According to MACE-MPA-0 (machine-learned potential), MgSr2N6C6O6 in R-3 has an E_f of -1.33 eV/atom.

At the DFT (PBEsol) level, Co2Ta8SiGe in P422 shows an E_f of -0.40 eV/atom.

At the HSE06 hybrid DFT level, Zr4Ge2CN in P-3m1 shows an E_f of -1.10 eV/atom.

At the DFT-LDA level, Ni2TaSi2 in I4/mmm shows an E_f of -0.59 eV/atom.

At the MACE-MPA-0 (machine-learned potential) level, Sn3ZnMg2O6 in Fmm2 shows an E_f of -1.79 eV/atom.

According to DFT (PBEsol), SnVAsO6 in P312 (remark: not the ground state) has an E_f of -1.69 eV/atom.

According to rVV10, Hf3S4Te2 in P3m1 has an E_f of -1.37 eV/atom.

At the HSE06 hybrid DFT level, Ru2Pt in I4/mmm (remark: doubtful: it includes the strain energy of another functional's geometry) shows an E_f of -0.01 eV/atom.

According to HSE06 hybrid DFT, Bi2Au3Na2Cs in R-3m has an E_f of -0.36 eV/atom.

At the WC level, CsBa2F5 in I4/mmm shows an E_f of -3.62 eV/atom.

According to revTPSS, Sc3AsS2 in Immm (remark: doubtful: it includes the strain energy of another functional's geometry) has an E_f of -1.83 eV/atom.

According to DFT (PBEsol), CuLa2Ca in P4/mmm has an E_f of 0.00 eV/atom.

At the PET-OMAD-S (machine-learned potential) level, Y4Si2N in I4/mmm shows an E_f of -1.02 eV/atom.

According to r2SCAN+D3(BJ)-ATM, NbScS4 in P2/c has an E_f of -1.48 eV/atom.

According to SOGGA11, Tl2CdSiSe4 in I-42m (remark: doubtful: it relaxed to a cell whose proportions differ from the given one's by over 8%) has an E_f of -0.43 eV/atom.

According to r2SCAN+rVV10, SiGe5 in P-4m2 has an E_f of 0.01 eV/atom.

According to PET-OMAD-S (machine-learned potential), Zn4Cu4As3P in I4mm has an E_f of -0.04 eV/atom.

According to HSE06 hybrid DFT, AlCdPSe in R3m has an E_f of -0.69 eV/atom.

According to vdW-DF, SbInO3 in R3c has an E_f of -1.50 eV/atom.

At the DFT (PBEsol) level, MgHg3S2Se2 in Fmm2 shows an E_f of -0.47 eV/atom.

At the MS-B86bl level, β-aluminum titanate (remark: doubtful: it includes the strain energy of another functional's geometry) shows an E_f of -2.94 eV/atom. In experiments on it, the formation enthalpy is -2625.5 kJ/mol (298 K).

At the DFT (PBEsol) level, RhScSi in P-62m shows an E_f of -1.14 eV/atom.

According to MS1, C5Ge2Si3 in R3m (remark: doubtful: it includes the strain energy of another functional's geometry) has an E_f of 0.62 eV/atom.

At the MACE-MPA-0 (machine-learned potential) level, FeV5 in Cmmm shows an E_f of -0.10 eV/atom.